Calculated properties

According to r2SCAN, orthorhombic As<sub>2</sub>Sn (space group #58) has a formation energy of 0.01 eV per atom.
At the r2SCAN level, Ta55Sb8Se10 (space group C2) shows a formation energy of -0.18 eV per atom.